DFT results

When Pd on Ru's site at the coherent twin boundary on (111) in Ru [Fm-3m] is calculated with RPBE on r2SCAN geometries (remark: not checked against measurements; the reference site may not be converged), the segregation energy (on the site nearest the fault plane, negative if bound) is 0.251 eV and the segregation energy (on the lowest site near the fault, negative if bound) is -0.059 eV.
We ran LAK on r2SCAN geometries on a Ga atom (bonded to 4 O; 2.59 Å from the defect) at interstitial H (charge +1; as a hydroxyl; nearest metals Ga at 2.3 Å, In at 2.6 Å, Ga at 2.6 Å, Zn at 2.7 Å and Ga at 2.9 Å) in InGaZnO₄ (amorphous) (remark: such values missed their lab check; a learned potential made the glass) and found that its quadrupole coupling C_Q of ⁷¹Ga is 20.3 MHz.
We ran ωB97M-V//r2SCAN+rVV10 on SiH2I2 adsorbed on fluorinated wurtzite ZnO(10-10), with 11.9 F per nm² (coverage 0.75 per nm², reacted: split into SiH2FI (with F from the surface, unbound) and I (on Zn), 1 I-Si bond opened) (remark: not checked against measurements; the surface is metastable, as it has a lower form; other products may be lower) and found that its reactive adsorption energy from the gas (negative if exothermic) is -1.99 eV.
When a defect pair of Ge replacing Si and a H interstitial defect in beta-silicon nitride (charge +1, C1 symmetry, local vibrational mode: the 3rd highest of 4, a bend or wag of H across its bond to N) is calculated with PBEsol at r2SCAN's lattice, the harmonic wavenumber is 1327 cm-1.
We ran RPBE//rev-vdW-DF2 on the splitting of adsorbed SiH₂Cl₂ into adsorbed SiH₂Cl and one chlorine adatom on the silicon-terminated (210) face of TiSi (axis lengths b < c < a) (remark: it probably has a faster way to split) and found that its activation barrier from the adsorbed reactant is 0.04 eV and its energy of the transition state relative to the gas-phase reactant is -0.34 eV.
When gaseous Mg(vinyl)2 (name: divinylmagnesium) is calculated with binary-encounter-Bethe (BEB) theory on Hartree-Fock orbitals with an ωB97M-V threshold (remark: not checked against measurements), the electron-impact ionization rate coefficient (Maxwellian electrons, kT = 2 eV) is 7.6e-16 m³/s, the electron-impact ionization rate coefficient (Maxwellian electrons, kT = 3 eV) is 4.9e-15 m³/s, the electron-impact ionization rate coefficient (Maxwellian electrons, kT = 5 eV) is 2.6e-14 m³/s and the electron-impact ionization rate coefficient (Maxwellian electrons, kT = 10 eV) is 1.1e-13 m³/s.
When the Σ3 (552)/(112)[1-10] asymmetric tilt grain boundary in CsCl-type RuAl is calculated with PBEsol + Landauer transport (remark: the same calculation in r2SCAN missed its lab check on pure metals' clean boundaries; its magnetic state is unsure), the specific resistance of one spin channel alone (spin up) is 3.03 fΩ m² and the specific resistance of one spin channel alone (spin down) is 3.03 fΩ m².
We ran HSE06 ΔSCF on r2SCAN+rVV10 geometries on a surface Ge atom (bonded to 3 Ge, and to Hf of the adsorbate; 0.3 Å below the adsorbate-free surface's top heavy atom) beside intact adsorbed HfCl4 on bare Ge(100) p(2×2) surface with tilted dimers (adsorption density 0.78 nm⁻²) (remark: its lab check passed, but had no case like this; a 3p hole stands in for the 3d one) and found that its core-level Ge 3d5/2 binding energy (from the vacuum level of the adsorbate-free surface, calibrated to one measured line) is 33.57 eV and its core-level Ge 3d5/2 binding-energy shift (relative to the substrate's own line) is -0.25 eV.